[DFT-r2SCAN] hexagonal LaNb3O6 (space group P6322, hexagonal): shear modulus G = 92 GPa, Young's modulus (Y) = 232 GPa
[DFT-r2SCAN] rhombohedral Hf2B2C (space group R-3m, rhombohedral): shear modulus G = 222 GPa, Young's modulus (Y) = 512 GPa
[DFT-r2SCAN] orthorhombic Mn3Ge (space group Cmcm, orthorhombic): shear modulus G = 48 GPa, Young's modulus (Y) = 119 GPa
[DFT-r2SCAN] monoclinic SnGeTeSe (space group Cm, monoclinic): shear modulus G = 20 GPa, Young's modulus (Y) = 48 GPa
[DFT-r2SCAN] triclinic K3Na2AlGe2S8 (space group P-1, triclinic): shear modulus G = 9 GPa, Young's modulus (Y) = 22 GPa
[DFT-r2SCAN] trigonal Cu3Al2 (space group P-3m1, trigonal): shear modulus G = 55 GPa, Young's modulus (Y) = 144 GPa [expt.: Cu3Al2 (δ): Young's modulus 174.4 GPa (nanoindentation)]
[DFT-r2SCAN] monoclinic GaS (gallium monosulfide) (space group P2/m, monoclinic): shear modulus G = 17 GPa, Young's modulus (Y) = 44 GPa
[r²SCAN+rVV10] triclinic TaReO6 (space group P1, triclinic): shear modulus G = 29 GPa, Young's modulus (Y) = 63 GPa
[r²SCAN+U] FeAl2V3O12 (space group C2/m): shear modulus G = 75 GPa, Young's modulus (Y) = 194 GPa
[DFT-r2SCAN] monoclinic Os8Al4Ge3Si6 (space group Cc, monoclinic): shear modulus G = 119 GPa, Young's modulus (Y) = 302 GPa
[r²SCAN+rVV10] cubic TaRuOsIn (space group F-43m, cubic): shear modulus G = 134 GPa, Young's modulus (Y) = 345 GPa
[DFT-r2SCAN] orthorhombic KLi2Ba3Cu2Po2Te6 (space group Cmm2, orthorhombic): shear modulus G = 18 GPa, Young's modulus (Y) = 47 GPa
[r²SCAN+U] trigonal Ti2Ta6O11 (space group P-3m1, trigonal): shear modulus G = 87 GPa, Young's modulus (Y) = 229 GPa
[r²SCAN+rVV10] monoclinic Te3Se4 (space group C2/c, monoclinic): shear modulus G = 11 GPa, Young's modulus (Y) = 28 GPa
[DFT-r2SCAN] monoclinic TlSrMg3V3O12 (space group C2/c, monoclinic): shear modulus G = 48 GPa, Young's modulus (Y) = 125 GPa
[DFT-r2SCAN] monoclinic Ag2ZnSnS4 (AZTS) (space group Pc, monoclinic): shear modulus G = 17 GPa, Young's modulus (Y) = 48 GPa